At the PET-OMAD-S (machine-learned potential) level, CaIn2Si2 in P4mm shows a C11 of 69.72 GPa, a C12 of 29.28 GPa, a C13 of 23.74 GPa, a C33 of 62.20 GPa and a C44 of -2.50 GPa.
According to optB88-vdW, a slab cut parallel to the (112̄0) plane of tungsten carbide (thickness ~9 Å, P replacing the outermost C atoms) has a vacuum work function of 5.27 eV.
According to rVV10, the (001) face of bcc tantalum (14.8 Å thin film) has a N(E) within ~0.2 eV of EF of 0.957 states/eV per atom.
At the r²SCAN level, the (001) face of S-MgCuAl₂ (3.6 Å thin film) shows a vacuum work function of 4.22 eV.
At the GGA-PBEsol level, the (110) face of SbVSe₄ in Imma (10.3 Å thin film) shows a vacuum work function of 5.23 eV.
At the GGA-PBE level, BaPbNb₂O₆ in P4/mmm shows a N(E) within ~0.4 eV of EF of 0.286 states/eV per atom.
At the GGA-PBEsol level, Ba4HfSnPb2O12 in I4/mmm (remark: doubtful: the cell and its end members may not have kept one structure) shows a mixing enthalpy with respect to P4/mmm Ba₂HfPbO₆ and P4/mmm Ba₂SnPbO₆ of -8.026 meV atom⁻¹.
According to PET-OMat-S (machine-learned potential), Pt substituting for Pd in Pd in Fm-3m (1 in 27) has a ΔE_sub of -0.13 eV.
According to GGA-PBEsol, the (110) surface of fcc Ca in Fm-3m (11.7 Å film) has a calculated E_gap of 0.00 eV. Measurements on bulk Ca (fcc, Fm-3m) find a band gap of 0 eV (a metal, no gap).
According to HSE06@PBE, ordered AlAs₀.₇₅Sb₀.₂₅ in Cm has a calculated minimum direct band gap of 1.776 eV.
According to r²SCAN+rVV10, a sheet of W2MoS3Se3 in Cm (1 layer) (remark: doubtful) has an ionization potential of 5.77 eV.
According to GGA-PBE, ZrTiSi4 in P21/m has a formation energy of -0.60 eV per atom.
According to GGA-PBEsol, the (110) face of rubidium hexafluorosilicate in Fm3̄m (12.2 Å thin film) (remark: doubtful: it includes the strain energy of another functional's geometry) has a surface energy per unit area of 0.17 J m-2.
According to GGA-PBEsol, the (11-20) surface of ZnSiP2 in R3m (5.7 Å film) has a surface energy per unit area of 0.78 J m-2.
At the DFT-LDA level, the (101̄0) face of wurtzite aluminum phosphide (10.0 Å thin film) (remark: doubtful: it includes the strain energy of another functional's geometry) shows a surface energy per unit area of 0.98 J m-2.
According to GGA-PBEsol, Zr₃Ti₃NiAl₂ in Amm2 has a D_calc of 5.507 g/cm³, an average distance from each atom to its closest neighbor of 2.667 angstrom, a cell parameter a of 3.177 angstrom, a b-axis length of 13.21 angstrom, a c lattice constant of 7.613 angstrom and an average distance between Zr and its 2 nearest neighbours of 2.664 angstrom.